## Ge, substitutional rhodium, μ_tot(q = +1) = 0 μB, μ_tot(q = 0) = 1 μB
r2SCAN results
remark: this method missed its lab check
(0/1+) donor level above the valence band: 0.12 eV
(0/1+) donor level below the conduction band: 0.33 eV

## ZrO2 in No. 29, sulfur replacing oxygen, at the 4a Wyckoff position with 3 Zr + 1 O neighbours, average distance 2.23 Å
DD-RSH-CAM results
(2+/4+) transition level above the valence band: 2.16 eV
(2+/4+) transition level below the conduction band: 4.31 eV
(0/2+) transition level above the valence band: 2.68 eV
(0/2+) transition level below the conduction band: 3.79 eV
(1−/0) acceptor level above the valence band: 5.74 eV
(1−/0) acceptor level below the conduction band: 0.73 eV

## 3R-MoS2 in No. 160, sodium replacing molybdenum
HSE06 results
(1−/0) acceptor level above the valence band: 0.09 eV
(1−/0) acceptor level below the conduction band: 1.25 eV
(2−/1−) double acceptor level above the valence band: 0.75 eV
(2−/1−) double acceptor level below the conduction band: 0.59 eV

## N on O's site in amorphous InGaZnO4, at an O site originally bonded to Zn at 1.96 Å, In at 2.03 Å, In at 2.08 Å
HSE06 results
remark: a learned potential made the glass; not checked against measurements, and a related check on crystals missed; one site in one model
(1−/1+) transition level above the valence band: 1.59 eV

## 2H-MoSe2, silicon replacing selenium
G₀W₀@r2SCAN + r2SCAN+rVV10 relaxation energies results
remark: not converged with the cell's size; not checked against measurements
(1−/0) acceptor level above the valence band: 0.64 eV

## beta-Si3N4 in P63/m, Ag on Si's site, net spin 2 μB at charge -1 and 1 μB at charge -2
r2SCAN results
remark: this method missed its lab check
(2−/1−) double acceptor level above the valence band: 1.52 eV
(2−/1−) double acceptor level below the conduction band: 3.47 eV

## CuAu-type InGaAs2, pair made of an indium vacancy defect and hydrogen at an interstitial site, ordered alloy, lowest-energy configuration for each charge state
DD-r2SCAN results
remark: not checked against measurements
(1−/0) acceptor level above the valence band: 0.05 eV
pressure coefficient of the energy separation from the VBM up to the (0/-1) level: 7 meV/GPa
∂(E_CBM − ε(0/-1))/∂P: 92 meV/GPa

## B3 AlP, boron at an interstitial site
G₀W₀@r2SCAN + r2SCAN relaxation energies results
remark: a lower state may be missing; an unsure finite-size correction; not converged with the cell's size; not checked against measurements
(2+/3+) triple donor level above the valence band: 0.67 eV

## Mg substituting for Sn in free-standing monolayer 1T-SnS2
r2SCAN+rVV10 results
remark: such values missed their lab check
(2−/0) transition level above the valence band: 1.41 eV
(2−/0) transition level below the conduction band: 0.54 eV
absolute (0/-2) transition level (vacuum level = 0): -5.70 eV

## Se substituting for S in free-standing monolayer 1T-HfS2
rev-vdW-DF2 results
remark: such values missed their lab check
(0/2+) transition level above the valence band: -0.63 eV
(0/2+) transition level below the conduction band: 1.85 eV
absolute (+2/0) transition level (vacuum level = 0): -7.14 eV

## Cl on S's site beside Cl on S's site in the same plane in free-standing monolayer 2H-WS2
r2SCAN+rVV10 results
remark: such values missed their lab check
(1+/2+) double donor level above the valence band: 0.20 eV
(1+/2+) double donor level below the conduction band: 1.78 eV
absolute (+2/+1) transition level (vacuum level = 0): -5.76 eV
(0/1+) donor level above the valence band: 1.14 eV
(0/1+) donor level below the conduction band: 0.83 eV
absolute (+1/0) transition level (vacuum level = 0): -4.81 eV

## cubic Y2O3 in Ia-3, Pt on Y's site, on the 24d site with 6 O neighbours at a mean 2.28 Å
DD-RSH-CAM results
remark: spin-orbit coupling matters here, and is left out; less sure for a partly filled d or f shell; the host's gap may be too wide
(3−/1−) transition level above the valence band: 4.95 eV
(3−/1−) transition level below the conduction band: 2.13 eV